First-principles data

hydroxylated wurtzite ZnO(101̄0) with 3.0 on-top OH, 3.0 μ-OH and 3.0 H₂O per square nanometre, Al atom (in C4H10AlO; bonded to O and C, and to 2 O of the surface) of the adsorbed product of the step O-H* + AlMe2(OiPr) → O-AlMe(OiPr)* + CH4, θ = 0.75 nm⁻² by HSE06 ΔSCF on r2SCAN+rVV10 geometries (remark: not checked against measurements; the product may have lower forms) -> core-level Al 2p3/2 binding-energy shift (relative to Al bonded to O and 2 C in gaseous AlMe2(OiPr)) -1.19 eV
clean (0001) face of Al₂O₃ in the alpha phase, surface Al atom (bonded to 3 O, and to F of the adsorbate; 0.3 Å above the adsorbate-free surface's top heavy atom; one of 3 alike) beside intact adsorbed TiF4, θ = 0.73 nm⁻² by PBEsol ΔSCF on r2SCAN+rVV10 geometries (remark: its lab check passed, but had no case like this; partly dissociated, with a bond stretched by over 18%) -> core-level Al 2p3/2 binding-energy shift (relative to the substrate's own line) 0.52 eV
bare anatase TiO2(101), Al atom (in CH3Al; bonded to C, and to 3 O of the surface) of the adsorbed product of the step AlMe2* → AlMe* + Me* (earlier: AlMe3 monomer dissociates at its bond to Me), coverage 0.86 per nm² by PBEsol ΔSCF on r2SCAN+rVV10 geometries (remark: not checked against measurements; the product may have lower forms) -> core-level Al 2p3/2 binding-energy shift (relative to Al bonded to 3 C in gaseous AlMe3) -0.28 eV
amorphous Ta₂O₅ with a surface OH density of 4.7 nm⁻², Al atom (in C3H8AlO2; bonded to 2 O, and to 2 O of the surface) of the adsorbed product of the step O-AlMe(OiPr)* + H2O → O-Al(OH)(OiPr)* + CH4 (earlier: AlMe2(OiPr) monomer binds at O-H and loses Me as CH4), θ = 0.79 nm⁻² by HSE06 ΔSCF on r2SCAN+rVV10 geometries (remark: not checked against measurements; one small patch, and a learned potential made the glass; the surface is metastable, as it has a lower form; the product may have lower forms) -> core-level Al 2p3/2 binding-energy shift (relative to Al bonded to O and 2 C in gaseous AlMe2(OiPr)) -0.87 eV
hydroxylated hexagonal La₂O₃(0001) surface at a coverage of 10.0 OH nm⁻², Al atom (in AlCl2; bonded to 2 Cl, and to 2 O of the surface) of the adsorbed product of the step O-H* + AlCl3 → O-AlCl2* + HCl, θ = 0.83 nm⁻² by PBEsol ΔSCF on r2SCAN+rVV10 geometries (remark: not checked against measurements; one of several forms of this termination; the surface is metastable, as it has a lower form; the product may have lower forms; a little less sure, as it converged slowly) -> core-level Al 2p3/2 binding-energy shift (relative to Al bonded to 3 Cl in gaseous AlCl3) -4.77 eV
silanol-terminated SiO₂ (α-cristobalite, (101) face) with 4.9 single ≡Si–OH sites per nm², Al atom (in AlCl; bonded to Cl, and to 3 O of the surface) of the adsorbed product of the step O-H* + O-AlCl2* → (O)2AlCl* + HCl (earlier: AlCl3 monomer binds at O-H and loses Cl as HCl), θ = 0.61 nm⁻² by PBEsol ΔSCF on r2SCAN+rVV10 geometries (remark: not checked against measurements; the product may have lower forms) -> core-level Al 2p3/2 binding-energy shift (relative to Al bonded to 3 Cl in gaseous AlCl3) -1.79 eV
bare AlN(10-10), surface Al atom (bonded to 3 N, and to O of the adsorbate; level with the adsorbate-free surface's top heavy atom) beside intact adsorbed N2O, coverage 1.08 per nm² by r2SCAN ΔSCF on r2SCAN+rVV10 geometries (remark: its lab check passed, but had no case like this) -> core-level Al 2p3/2 binding-energy shift (relative to the substrate's own line) 0.72 eV, initial-state part of the Al 2p3/2 shift (relative to the substrate's own line) 0.42 eV, final-state (screening) part of the Al 2p3/2 shift (relative to the substrate's own line) 0.30 eV
pristine monoclinic HfO₂(001), Al atom (in C4H10AlO; bonded to O and C, and to 2 O of the surface) of reacted AlMe2(OiPr) (split into C4H10AlO (on Hf and O) and CH3 (on Hf)), θ = 0.95 nm⁻² by PBEsol ΔSCF on r2SCAN+rVV10 geometries (remark: not checked against measurements; the surface is metastable, as it has a lower form; other products may be lower) -> core-level Al 2p3/2 binding-energy shift (relative to Al bonded to O and 2 C in gaseous AlMe2(OiPr)) -0.29 eV